Relaxed structures from a DFT study of interstitial Li near the interface of SiO2 on Si3N4

They can include metastable forms and reference structures, such as a clean host or a free molecule. Learned potentials proposed many of the starting structures, and made any amorphous part.

A periodic cell (H11LiN81O75Si97, charge +1), relaxed in HSE06:
265
Lattice="11.3 0 0 0 11.3 0 0.0291 0.0511 25.4063" pbc="T T T"
O 6.281 10.139 0.14
N 1.778 6.468 0.341
Si 6.854 8.626 0.258
Si 3.211 9.712 0.329
O 10.491 10.597 0.32
O 9.001 5.904 0.363
N 10.7 7.857 0.413
Si 9.621 2.261 0.705
O 4.99 5.902 0.784
N 4.183 8.353 0.827
N 1.657 9.257 0.859
O 11.071 2.958 0.952
Si 1.14 2.033 1.072
Si 6.129 4.786 1.088
N 3.765 11.135 1.089
N 8.286 3.103 1.297
Si 3.476 3.827 1.333
Si 5.497 10.91 1.291
Si 9.998 6.612 1.426
N 6.258 1.036 1.622
O 2.552 2.538 1.676
N 5.086 3.508 1.724
N 9.251 0.876 1.82
N 6.619 7.961 1.835
Si 10.61 11.139 1.891
N 11.196 5.509 2.005
Si 1.515 6.133 1.974
Si 7.763 1.6 2.08
N 0.669 0.884 2.214
N 2.705 4.961 2.332
N 7.108 5.283 2.428
Si 5.027 8.414 2.393
Si 1.29 9.19 2.574
Si 5.51 2.152 2.731
Si 8.028 3.894 2.818
N 10.969 9.768 2.837
N 5.194 10.056 2.803
N 9.142 7.113 2.899
Si 3.744 11.02 2.891
Si 7.387 6.92 2.965
H 10.253 9.062 2.961
N 1.466 7.543 3.073
N 7.066 2.545 3.416
Si 10.972 4.616 3.465
H 3.615 6.885 3.48
N 2.369 10.18 3.504
N 4.296 1.263 3.632
N 0.868 3.419 3.735
N 9.485 3.843 3.746
N 4.396 7.483 3.696
Si 0.699 1.688 3.836
Si 2.372 4.234 3.849
H 9.726 1.886 4.12
N 10.454 1.266 4.44
Si 9.648 6.716 4.54
N 11.155 5.996 4.639
N 6.814 7.378 4.581
N 2.409 5.663 4.725
Si 1.339 6.915 4.729
N 1.953 1.132 4.898
N 3.421 3.519 4.99
Si 3.515 1.856 5.111
N 8.425 5.555 5.101
Si 1.883 10.708 5.102
H 7.412 2.455 5.212
Si 5.234 7.199 5.169
Si 9.02 4.024 5.468
N 0.316 10.402 5.67
Si 10.273 0.299 5.781
N 9.257 7.773 5.847
Si 7.776 6.846 5.923
N 8.059 2.709 5.965
Si 3.3 4.983 5.961
N 4.861 5.656 6.018
N 1.853 7.689 6.213
N 3.066 10.134 6.234
N 8.912 10.672 6.274
H 10.826 5.021 6.388
H 5.546 10.662 6.42
N 5.056 8.268 6.557
N 4.169 1.526 6.682
N 10.155 4.318 6.668
Si 3.349 8.516 6.801
Si 9.287 9.078 6.899
Si 4.274 11.123 6.97
N 10.726 0.844 7.313
N 2.275 5.161 7.369
Si 5.785 5.263 7.434
N 6.993 6.547 7.394
Si 0.346 10.63 7.38
Si 7.463 2.482 7.557
N 6.057 3.536 7.65
Si 1.826 6.783 7.745
N 7.686 9.153 7.738
Si 7.971 10.889 7.748
N 6.787 0.863 7.915
Si 6.32 8.128 7.854
N 10.753 9.275 7.951
N 1.624 0.199 8.139
Si 4.672 2.539 8.088
N 0.58 3.152 8.268
Si 10.247 3.791 8.254
N 3.161 7.683 8.326
Si 0.526 1.488 8.409
N 8.923 2.708 8.508
Si 1.953 4.056 8.631
N 4.207 10.836 8.695
N 3.262 3.08 8.879
N 4.898 5.537 8.85
N 0.581 6.942 8.942
Si 5.656 0.362 9.235
N 8.87 11.157 9.185
Si 0.236 8.596 9.301
Si 4.295 7.01 9.442
Si 2.587 10.963 9.43
N 5.614 8.14 9.464
Si 9.404 1.452 9.582
N 10.22 4.851 9.599
H 5.271 4.979 9.608
N 5.088 1.85 9.706
N 1.687 9.542 9.865
N 11.084 1.259 9.967
H 9.374 4.823 10.149
N 1.71 4.825 10.163
Si 0.247 5.733 10.206
N 6.462 10.642 10.298
Si 3.56 2.29 10.414
N 2.403 0.988 10.664
Si 8.048 11.173 10.675
Si 5.87 9.131 10.844
N 10.904 8.673 10.894
N 8.438 1.569 10.979
N 3.863 6.489 11.036
H 8.797 7.031 11.049
Si 2.928 5.017 11.35
Si 0.651 0.853 11.366
Si 1.172 9.205 11.464
N 3.672 3.472 11.71
N 11.172 6.246 11.843
Si 9.975 7.529 11.772
O 7.053 8.737 11.922
N 4.478 9.162 11.916
N 8.71 10.75 12.228
Si 3.765 7.631 12.319
N 0.947 10.671 12.272
N 2.04 8.014 12.407
Si 9.086 1.163 12.487
N 10.789 1.589 12.593
O 2.237 5.414 12.78
O 5.611 4.737 12.944
Si 1.156 6.612 12.934
Si 7.446 9.931 12.996
N 6.096 11.054 13.036
Si 4.535 3.529 13.248
N 9.619 8.157 13.327
Si 4.619 10.234 13.312
H 10.177 8.982 13.515
O 3.269 11.109 13.517
O 5.418 2.237 13.587
O 8.051 1.631 13.673
N 4.656 7.049 13.762
Si 1.706 10.744 13.789
Si 6.011 5.961 13.922
O 7.458 6.75 13.909
Si 6.518 1.141 13.951
Si 0.125 1.884 14.126
O 1.19 3.088 14.196
O 0.842 6.879 14.517
Si 8.419 7.94 14.523
O 0.943 0.575 14.618
O 3.608 3.727 14.614
N 7.582 9.44 14.648
O 1.502 9.434 14.684
N 4.858 9.545 14.9
O 10.274 2.168 15.206
Si 4.519 7.921 15.247
O 6.2 5.166 15.336
Si 2.253 3.29 15.411
Si 1.53 8.026 15.45
O 6.403 0.531 15.468
Si 6.298 10.192 15.617
O 3.048 7.646 15.839
O 9.117 7.76 15.974
O 2.424 1.884 16.259
O 5.624 7.402 16.346
O 1.542 4.373 16.451
Si 6.328 5.977 16.719
Si 10.265 1.984 16.799
O 10.502 5.79 16.862
O 0.816 8.247 16.883
O 8.774 1.55 17.167
Si 9.295 6.788 17.243
O 6.181 9.963 17.235
O 0.098 0.95 17.284
Si 1.705 0.896 17.376
Si 0.228 4.661 17.387
O 7.818 6.111 17.358
O 1.982 10.571 17.503
O 10.615 3.355 17.55
O 5.476 5.132 17.762
Si 1.238 9.245 18.093
O 4.7 2.789 18.4
Si 7.987 1.79 18.539
O 7.291 3.251 18.591
Si 5.862 10.764 18.605
O 6.863 0.694 18.717
O 2.285 1.558 18.743
Si 5.817 3.909 18.738
O 9.669 7.503 18.682
O 4.407 0.151 18.768
O 11.14 9.676 18.808
O 0.63 5.095 18.893
Si 3.849 1.628 19.139
O 2.112 8.363 19.18
Si 9.999 8.825 19.565
O 9.059 1.508 19.712
O 8.615 9.579 19.847
O 6.071 9.826 19.922
O 5.762 4.616 20.187
O 3.812 6.514 20.242
Si 0.767 4.934 20.476
Si 2.52 7.461 20.464
O 3.937 2.081 20.689
O 1.878 3.813 20.735
Si 7.376 9.848 20.876
O 1.267 6.455 20.957
Si 4.86 5.587 21.1
O 10.631 8.69 21.119
Si 8.957 1.005 21.237
O 10.682 4.611 21.324
Si 3.166 3.217 21.527
O 7.665 11.336 21.507
O 10.23 0.066 21.607
O 2.843 8.444 21.716
O 8.972 2.423 22.027
O 4.026 4.513 21.985
O 5.798 6.538 21.98
O 7.27 8.717 22.03
Li 11.233 7.145 22.243
Si 10.832 9.996 22.165
O 1.111 10.266 22.39
Si 10.047 3.558 22.464
O 2.662 2.454 22.829
Si 6.806 7.407 22.89
O 11.299 2.697 22.971
Si 2.179 9.196 22.97
O 8.106 6.5 23.278
O 10.136 9.43 23.503
Si 1.41 2.95 23.686
O 9.344 4.363 23.677
O 1.452 4.64 23.728
O 1.212 8.096 23.74
O 3.667 6.548 24.016
O 3.198 9.774 24.075
Si 8.32 5.366 24.446
N 6.107 7.776 24.404
Si 2.545 5.498 24.596
H 9.534 1.849 24.729
O 1.476 1.902 24.912
O 6.915 4.763 25.011
Si 9.942 9.277 25.113
O 3.333 4.219 25.185
Si 4.702 7.158 25.15
O 8.423 8.897 25.347
Si 1.056 7.98 25.383

A periodic cell (H11LiN81O75Si97, charge +1), relaxed in HSE06:
265
Lattice="11.3 0 0 0 11.3 0 0.0291 0.0511 25.4063" pbc="T T T"
O 6.318 10.146 0.145
Si 6.867 8.623 0.247
O 9.151 5.828 0.33
N 1.769 6.461 0.347
Si 3.226 9.731 0.305
O 10.495 10.591 0.331
N 10.726 7.882 0.443
Si 9.599 2.18 0.679
O 11.074 2.927 0.827
O 5.014 5.916 0.774
N 4.198 8.362 0.807
N 1.688 9.271 0.884
Si 1.165 1.981 1.033
Si 6.141 4.797 1.085
N 3.786 11.145 1.089
N 8.318 3.08 1.299
Si 3.496 3.829 1.317
Si 5.516 10.908 1.289
Si 10.01 6.67 1.449
N 6.271 1.036 1.634
O 2.55 2.547 1.629
N 5.101 3.516 1.727
N 9.253 0.848 1.835
N 6.626 7.958 1.828
Si 10.618 11.116 1.896
N 11.207 5.499 1.972
Si 1.544 6.148 1.985
Si 7.771 1.593 2.103
N 0.658 0.895 2.207
N 2.72 4.958 2.324
N 7.142 5.288 2.41
Si 5.033 8.413 2.378
Si 1.316 9.199 2.581
Si 5.52 2.157 2.732
Si 8.049 3.892 2.807
N 5.208 10.052 2.8
N 9.147 7.128 2.904
N 10.993 9.768 2.859
Si 3.763 11.021 2.889
Si 7.388 6.927 2.965
H 10.279 9.064 2.994
N 1.475 7.545 3.076
N 7.078 2.556 3.416
Si 10.983 4.621 3.464
H 3.634 6.871 3.473
N 2.386 10.191 3.511
N 4.304 1.271 3.629
N 0.879 3.423 3.711
N 9.498 3.849 3.741
N 4.405 7.482 3.686
Si 0.704 1.694 3.833
Si 2.385 4.235 3.844
H 9.733 1.896 4.127
N 10.461 1.274 4.439
Si 9.654 6.72 4.546
N 11.163 6.001 4.616
N 6.821 7.38 4.578
N 2.416 5.663 4.717
Si 1.351 6.919 4.732
N 1.959 1.141 4.892
N 3.429 3.522 4.987
Si 3.523 1.86 5.11
N 8.434 5.56 5.095
Si 1.891 10.716 5.106
H 7.413 2.47 5.213
Si 5.239 7.205 5.166
Si 9.028 4.029 5.468
N 0.324 10.41 5.668
Si 10.28 0.304 5.782
N 9.265 7.776 5.847
Si 7.782 6.85 5.923
N 8.065 2.718 5.963
Si 3.306 4.987 5.96
N 4.866 5.661 6.012
N 1.859 7.692 6.209
N 3.072 10.139 6.234
N 8.918 10.677 6.269
H 10.841 5.023 6.392
H 5.55 10.666 6.417
N 5.062 8.273 6.551
N 4.176 1.53 6.678
N 10.163 4.323 6.664
Si 3.355 8.522 6.801
Si 9.293 9.085 6.899
Si 4.28 11.128 6.971
N 10.732 0.85 7.311
N 2.277 5.165 7.362
Si 5.789 5.267 7.431
N 6.998 6.55 7.39
Si 0.351 10.637 7.38
Si 7.468 2.487 7.556
N 6.062 3.54 7.644
Si 1.831 6.788 7.746
N 7.691 9.157 7.729
Si 7.975 10.894 7.746
N 6.792 0.869 7.909
Si 6.326 8.132 7.854
N 10.758 9.28 7.945
N 1.631 0.206 8.133
Si 4.677 2.544 8.087
N 0.585 3.157 8.262
Si 10.252 3.794 8.254
N 3.168 7.687 8.322
Si 0.532 1.493 8.41
N 8.93 2.711 8.502
Si 1.957 4.062 8.628
N 4.212 10.841 8.693
N 4.901 5.541 8.845
N 3.265 3.085 8.873
N 0.582 6.948 8.934
Si 5.66 0.367 9.233
N 8.876 11.159 9.18
Si 0.239 8.602 9.299
Si 4.301 7.014 9.442
Si 2.589 10.969 9.43
N 5.62 8.144 9.459
Si 9.408 1.454 9.58
N 10.221 4.859 9.593
H 5.269 4.98 9.603
N 5.092 1.856 9.701
N 1.689 9.547 9.857
N 11.088 1.263 9.964
N 1.713 4.835 10.155
H 9.381 4.821 10.15
Si 0.248 5.741 10.204
N 6.469 10.645 10.287
Si 3.562 2.296 10.412
N 2.405 0.995 10.657
Si 8.052 11.176 10.673
Si 5.873 9.137 10.842
N 10.906 8.68 10.887
N 8.44 1.573 10.971
N 3.866 6.492 11.03
H 8.801 7.038 11.037
Si 2.93 5.022 11.347
Si 0.649 0.857 11.368
Si 1.175 9.21 11.46
N 3.67 3.476 11.703
N 11.172 6.253 11.837
Si 9.973 7.537 11.767
O 7.057 8.745 11.915
N 4.478 9.169 11.907
N 8.71 10.758 12.225
Si 3.768 7.637 12.315
N 0.953 10.676 12.266
N 2.042 8.015 12.392
Si 9.084 1.17 12.484
N 10.789 1.592 12.588
O 2.235 5.418 12.772
O 5.601 4.741 12.936
Si 1.157 6.618 12.93
Si 7.446 9.938 12.995
N 6.096 11.062 13.023
Si 4.527 3.534 13.25
N 9.612 8.165 13.317
Si 4.621 10.242 13.307
H 10.183 8.978 13.52
O 3.273 11.121 13.504
O 5.409 2.24 13.582
O 8.042 1.643 13.659
N 4.658 7.057 13.75
Si 1.713 10.748 13.787
Si 6.513 1.147 13.944
Si 6.009 5.965 13.914
O 7.456 6.754 13.893
Si 0.115 1.88 14.13
O 1.168 3.093 14.205
O 0.845 6.888 14.509
Si 8.413 7.943 14.516
O 0.944 0.575 14.611
O 3.592 3.732 14.604
N 7.575 9.445 14.644
O 1.523 9.431 14.67
N 4.856 9.552 14.892
O 10.245 2.131 15.194
Si 4.523 7.925 15.24
O 6.196 5.168 15.324
Si 2.241 3.297 15.415
Si 1.539 8.028 15.45
O 6.401 0.536 15.459
Si 6.293 10.198 15.621
O 3.056 7.638 15.828
O 9.114 7.768 15.959
O 2.422 1.889 16.251
O 5.637 7.409 16.328
O 1.535 4.378 16.452
Si 6.335 5.981 16.709
Si 10.244 1.984 16.793
O 10.51 5.813 16.843
O 0.828 8.252 16.876
O 8.763 1.539 17.186
Si 9.298 6.802 17.235
O 6.167 9.978 17.237
O 0.094 0.973 17.281
O 7.825 6.109 17.337
Si 1.699 0.907 17.374
Si 0.212 4.67 17.383
O 10.575 3.375 17.503
O 1.977 10.586 17.488
O 5.479 5.141 17.753
Si 1.223 9.264 18.089
O 4.693 2.8 18.385
Si 7.979 1.795 18.56
O 7.284 3.256 18.596
Si 5.848 10.773 18.615
O 6.851 0.701 18.734
O 2.276 1.576 18.737
Si 5.811 3.918 18.732
O 9.654 7.526 18.66
O 11.101 9.708 18.735
O 4.395 0.168 18.769
O 0.598 5.072 18.891
Si 3.84 1.645 19.131
O 2.092 8.408 19.191
Si 9.982 8.859 19.538
O 9.044 1.529 19.743
O 8.574 9.602 19.784
O 6.043 9.834 19.932
O 5.738 4.623 20.181
O 3.845 6.586 20.209
Si 0.744 4.969 20.482
Si 2.504 7.48 20.466
O 3.926 2.116 20.679
O 1.826 3.802 20.758
O 1.322 6.432 20.917
Si 7.374 9.848 20.855
Si 4.843 5.627 21.069
O 10.605 8.761 21.052
Si 8.952 0.996 21.261
O 10.662 4.545 21.293
Si 3.149 3.257 21.502
O 7.657 11.326 21.515
O 10.227 0.079 21.64
O 2.861 8.456 21.722
O 3.979 4.572 21.959
O 5.802 6.529 21.983
O 7.286 8.705 22.009
O 8.95 2.417 22.072
Si 10.829 9.966 22.137
Si 10.064 3.534 22.439
O 1.105 10.271 22.387
O 2.707 2.504 22.843
Si 6.821 7.402 22.864
O 11.302 2.653 22.978
Si 2.178 9.211 22.962
O 8.101 6.465 23.272
O 10.122 9.458 23.502
Si 1.416 2.866 23.683
O 9.449 4.345 23.742
O 1.271 8.147 23.801
O 1.352 4.553 23.946
O 3.663 6.543 24.016
O 3.214 9.825 24.063
Si 8.351 5.359 24.427
N 6.125 7.78 24.388
Si 2.556 5.493 24.609
H 9.484 1.766 24.709
O 1.5 1.785 24.885
O 6.963 4.764 25.03
Si 4.716 7.166 25.127
Si 9.955 9.276 25.087
O 3.401 4.235 25.169
Li 11.005 4.731 25.323
Si 1.082 8.007 25.391
O 8.449 8.85 25.373
